Task: estimate the r²SCAN+rVV10 result for CeYTh2Se4 (space group P2/m).
Answer: magnetic moment 0.00 Bohr magnetons per atom

Q: What does r2SCAN meta-GGA give for orthorhombic Y5CoIn2 intermetallic (space group #55)?
A: The closest Y–Co contact distance is 2.83 Å and the closest Y–In contact distance is 3.14 Å.

Task: estimate the r2SCAN meta-GGA result for Rb2KTlF4 (space group P2/m).
Answer: n(Tl 6p) per atom summed over filled states 0.5, barycentre of the filled part of the Tl 6p band referenced to the valence band edge Ev -2.44 eV, n(F 2p) per atom summed over filled states 5.8 and barycentre of the filled part of the F 2p band referenced to the valence band edge Ev -1.98 eV

Q: What does r²SCAN+rVV10 give for C22H34Co2N2O20 (space group P-1)?
A: The depth of the other spin channel's band edge below the valence band maximum is 0.71 eV and the energy of the other spin channel's band edge above the conduction band minimum is 0.16 eV.

Q: What does r²SCAN + SOC give for CsClF4 (space group I4/mcm)?
A: The energy separation of the spin-split valence bands is 0.00 meV, the linear-in-k valence-band spin-splitting parameter is 0.00 eV Å, the conduction-band spin splitting Δc is 0.00 meV and the CB spin-splitting coefficient α is 0.00 eV Å.

Task: estimate the r2SCAN meta-GGA result for Y2SiO5 (space group P21/c).
Answer: K/G 2.39, longitudinal sound velocity 7.03 km s⁻¹, transverse speed of sound 3.64 km s⁻¹, mean acoustic wave velocity 4.08 km s⁻¹, Debye characteristic temperature 523 K and lower limit of lattice thermal conductivity 1.5 W/mK

Task: estimate the r2SCAN meta-GGA result for trigonal Zr8C3As2N3 (space group #164).
Answer: Im ε_inter at ħω = 3 eV 9.2 and Im ε_inter at ħω = 5 eV 8.1

Task: estimate the r2SCAN meta-GGA result for monoclinic yttrium tungsten nitride (YWN3) (space group #11).
Answer: me* along b 0.44 m_0, electron mass 32° off the c-axis 0.74 m_0 and effective mass of conduction electrons along a direction inclined 32° to the reciprocal lattice vector a* 1.1 m_0

Task: estimate the r2SCAN meta-GGA result for tetragonal La8Ge5Sb (space group #82).
Answer: elastic constant C11 97.2 GPa, elastic constant C12 28.3 GPa, elastic constant C13 29.6 GPa, elastic constant C33 103 GPa, elastic constant C44 25.8 GPa and elastic constant C66 24.4 GPa

Task: estimate the r²SCAN + SOC result for monoclinic Ni5Pt2Cu2 intermetallic (space group #12).
Answer: MAE/V 1.02 MJ/m³, magnetocrystalline energy 0.14 meV per magnetic atom, anisotropy field Ba 5.5 T, dimensionless magnetic hardness (κ) 2.42, theoretical (BH)_max 44 kJ/m³ and μ₀M_spin 0.47 T

Q: What does r²SCAN+rVV10 give for orthorhombic potassium lithium bromide (KLi2Br3) (space group #71)?
A: The CBM effective mass is 0.38 m_0.

Task: estimate the r2SCAN meta-GGA result for Ba13Y6F43 (space group R3).
Answer: Ba 5d contribution to N(EF) in states per eV per Ba atom 0.58, Y 4d contribution to N(EF) in states per eV per Y atom 0.21 and F 2p contribution to N(EF) in states per eV per F atom 0.029